O-covered Ir(111) (0.25 ML, fcc sites, 2×2), I atom (in HfI3; bonded to Hf) of reacted HfI4 (split into HfI3 (on Ir and O) and I (on Ir)), 0.98 nm⁻² coverage; r2SCAN ΔSCF on r2SCAN+rVV10 geometries (remark: not checked against measurements; other products may be lower); initial-state component of the I 3d5/2 binding energy shift with respect to I bound to Hf in gaseous HfI4, vacuum-referenced by adding the adsorbate-free surface's work function: -0.32 eV
Mo(110), with half a layer of O in threefold hollows (2×1), I atom (bonded to Hf) of intact adsorbed HfI4, coverage 0.89 per nm²; r2SCAN ΔSCF on r2SCAN+rVV10 geometries (remark: not checked against measurements); initial-state component of the I 3d5/2 binding energy shift with respect to I bound to Hf in gaseous HfI4, vacuum-referenced by adding the adsorbate-free surface's work function: -0.36 eV